{"formula": "4H-carborundum", "case": "complex formed by a vacancy on the C sublattice and a vacancy on the Si sublattice, 4H polytype, charge 0, spin 1, on the hexagonal site of Si and the quasi-cubic site of C, about Cs symmetry, nucleus: Si with 4 C at 1.83 to 1.90 Å, 1.83 Å from the atom with the most spin", "xc": "DD-PBE0 on HSE06 geometries", "remark": "the ground state is unsure; the isotropic part lacks core polarization", "²⁹Si isotropic hf coupling (Axx + Ayy + Azz)/3 [MHz]": 10.0, "axial component b of the ²⁹Si hyperfine tensor (A∥ = a + 2b) [MHz]": -0.50}
{"formula": "diamond cubic elemental silicon", "case": "complex formed by Ge on a lattice site and interstitial N, charge 0, spin 1/2, about Cs symmetry, nucleus: Si with 4 Si at 2.33 to 2.36 Å, 3.73 Å from the atom with the most spin, mean of 2 alike", "xc": "PBEsol on HSE06 geometries", "remark": "the isotropic part lacks core polarization", "²⁹Si isotropic hf coupling (Axx + Ayy + Azz)/3 [MHz]": -15.9, "axial component b of the ²⁹Si hyperfine tensor (A∥ = a + 2b) [MHz]": -3.06}
{"formula": "low quartz (silicon dioxide)", "case": "complex formed by a P substitutional on Si and interstitial H, charge +1, spin 1/2, about C1 symmetry, nucleus: Si with 4 O at 1.59 to 1.68 Å, 2.83 Å from the atom with the most spin", "xc": "PBEsol on HSE06 geometries", "remark": "this charge is never the stable one; the isotropic part lacks core polarization", "²⁹Si isotropic hf coupling (Axx + Ayy + Azz)/3 [MHz]": 2.75, "axial component b of the ²⁹Si hyperfine tensor (A∥ = a + 2b) [MHz]": -0.74}
{"formula": "β-trisilicon tetranitride", "case": "interstitial Pt, charge -1, spin 1/2, about C3h symmetry, nucleus: Si with 4 N at 1.72 to 1.74 Å, 3.97 Å from the atom with the most spin, mean of 6 alike", "xc": "HSE06 hybrid DFT", "remark": "this charge is never the stable one; the isotropic part lacks core polarization", "²⁹Si isotropic hf coupling (Axx + Ayy + Azz)/3 [MHz]": 0.33, "axial component b of the ²⁹Si hyperfine tensor (A∥ = a + 2b) [MHz]": -0.34}
{"formula": "zinc-blende Si0.5Ge0.5", "case": "complex formed by a vacancy on the Ge sublattice and a vacancy on the Si sublattice, an ordered alloy, charge +1, spin 1/2, about Cs symmetry, nucleus: Si with 4 Ge at 2.40 Å, 11.74 Å from the atom with the most spin", "xc": "PBEsol on HSE06 geometries", "remark": "rough, as it's sensitive to the k-mesh; the isotropic part lacks core polarization", "²⁹Si isotropic hf coupling (Axx + Ayy + Azz)/3 [MHz]": -12.6, "axial component b of the ²⁹Si hyperfine tensor (A∥ = a + 2b) [MHz]": -0.81}
{"formula": "Si2N2O (disilicon dinitride oxide)", "sg": "Cmc2_1, No. 36", "case": "complex formed by an Al substitutional on Si and a vacancy on the N sublattice, charge +1, spin 1/2, about C1 symmetry, nucleus: Si with 1 O at 1.62 Å and 3 N at 1.71 to 1.75 Å, 2.89 Å from the atom with the most spin", "xc": "r2SCAN on HSE06 geometries", "remark": "this charge is never the stable one; not fully relaxed; the isotropic part lacks core polarization", "²⁹Si isotropic hf coupling (Axx + Ayy + Azz)/3 [MHz]": -14.1, "axial component b of the ²⁹Si hyperfine tensor (A∥ = a + 2b) [MHz]": -1.34}
{"formula": "zircon-type hafnium orthosilicate", "case": "complex formed by a N substitutional on O and a vacancy on the O sublattice, charge 0, spin 1/2, about Cs symmetry, nucleus: Si with 4 O at 1.63 to 1.65 Å, 5.5 Å from the atom with the most spin", "xc": "r2SCAN on HSE06 geometries", "remark": "this charge is never the stable one; the isotropic part lacks core polarization", "²⁹Si isotropic hf coupling (Axx + Ayy + Azz)/3 [MHz]": -12.6, "axial component b of the ²⁹Si hyperfine tensor (A∥ = a + 2b) [MHz]": -0.55}